compound & space group & functional & result & lab value \\
\hline
HoCoIn5 & P4/mmm & PBEsol, quasi-harmonic to first order & mean linear thermal expansion at 300 K by PBEsol 14.9 10⁻⁶/K; mean linear thermal expansion from 300 to 1000 K by PBEsol 15.4 10⁻⁶/K; mean Grüneisen parameter at 300 K by PBEsol 1.82; thermal pressure coefficient at 300 K by PBEsol 3.47 MPa/K & - \\
B2 HoMg & - & PBEsol, quasi-harmonic to first order & mean linear thermal expansion at 300 K by PBEsol 14.8 10⁻⁶/K; mean linear thermal expansion from 300 to 1000 K by PBEsol 15.7 10⁻⁶/K; mean Grüneisen parameter at 300 K by PBEsol 1.24 & - \\
Tb2W2C3 & C2/m & PBEsol, quasi-harmonic to first order & mean linear thermal expansion at 300 K by PBEsol 5.4 10⁻⁶/K; mean linear thermal expansion from 300 to 1000 K by PBEsol 6.3 10⁻⁶/K; mean Grüneisen parameter at 300 K by PBEsol 1.25; thermal pressure coefficient at 300 K by PBEsol 2.81 MPa/K & - \\
AlB2-type hafnium diboride & - & PBEsol, quasi-harmonic to first order & mean linear thermal expansion at 300 K by PBEsol 4.9 10⁻⁶/K; mean linear thermal expansion from 300 to 1000 K by PBEsol 6.5 10⁻⁶/K; mean Grüneisen parameter at 300 K by PBEsol 1.37 & linear thermal expansion coefficient 6 10⁻⁶/K (ceramic, 298 to 373 K) \\
Al2BC & R-3m & PBEsol, quasi-harmonic to first order & mean linear thermal expansion at 300 K by PBEsol 12.7 10⁻⁶/K; mean Grüneisen parameter at 300 K by PBEsol 2.16; thermal expansion along a at 300 K by PBEsol 21.2 10⁻⁶/K; thermal expansion along b at 300 K by PBEsol 21.2 10⁻⁶/K; thermal expansion along c at 300 K by PBEsol -4.3 10⁻⁶/K & - \\
YSc & Fd-3m & PBEsol, quasi-harmonic to first order & mean linear thermal expansion at 300 K by PBEsol 11.5 10⁻⁶/K; mean linear thermal expansion from 300 to 1000 K by PBEsol 12.7 10⁻⁶/K; mean Grüneisen parameter at 300 K by PBEsol 1.00 & - \\
rock-salt LaAs & Fm-3m & PBEsol, quasi-harmonic to first order & mean linear thermal expansion at 300 K by PBEsol 9.5 10⁻⁶/K; mean linear thermal expansion from 300 to 1000 K by PBEsol 9.7 10⁻⁶/K; mean Grüneisen parameter at 300 K by PBEsol 1.42; thermal pressure coefficient at 300 K by PBEsol 2.01 MPa/K & - \\
YSiB & P-6m2 & PBEsol, quasi-harmonic to first order & mean linear thermal expansion at 300 K by PBEsol 8.1 10⁻⁶/K; mean linear thermal expansion from 300 to 1000 K by PBEsol 9.5 10⁻⁶/K; mean Grüneisen parameter at 300 K by PBEsol 1.46 & - \\
fcc scandium(II) hydride & - & PBEsol, quasi-harmonic to first order & mean linear thermal expansion at 300 K by PBEsol 7.3 10⁻⁶/K; mean linear thermal expansion from 300 to 1000 K by PBEsol 13.2 10⁻⁶/K; mean Grüneisen parameter at 300 K by PBEsol 1.06 & - \\
rock-salt CaS & Fm-3m & PBEsol, quasi-harmonic to first order & mean linear thermal expansion at 300 K by PBEsol 13.7 10⁻⁶/K; mean linear thermal expansion from 300 to 1000 K by PBEsol 14.5 10⁻⁶/K; mean Grüneisen parameter at 300 K by PBEsol 1.45; thermal pressure coefficient at 300 K by PBEsol 2.47 MPa/K & linear thermal expansion coefficient 17 10⁻⁶/K (rock salt, 298 K) \\
Sm2TlGe2 & P4/mbm & PBEsol, quasi-harmonic to first order & mean linear thermal expansion at 300 K by PBEsol 14.1 10⁻⁶/K; mean linear thermal expansion from 300 to 1000 K by PBEsol 14.5 10⁻⁶/K; mean Grüneisen parameter at 300 K by PBEsol 1.75; thermal pressure coefficient at 300 K by PBEsol 2.99 MPa/K & - \\
Al4Si7P5 & P-4m2 & PBEsol, quasi-harmonic to first order & mean linear thermal expansion at 300 K by PBEsol 2.9 10⁻⁶/K; mean linear thermal expansion from 300 to 1000 K by PBEsol 4.0 10⁻⁶/K; mean Grüneisen parameter at 300 K by PBEsol 0.44; thermal pressure coefficient at 300 K by PBEsol 0.75 MPa/K & - \\